Simulation summary

zinc-blende BP (F-43m), Gd on B's site; r²SCAN; minimum Gd–P interatomic distance in charge state +1 2.44 Å; gadolinium displacement from the lattice site in the +1 charge state 0.81 Å; minimum Gd–P interatomic distance in charge state 0 2.48 Å; gadolinium displacement from the lattice site in the 0 charge state 0.81 Å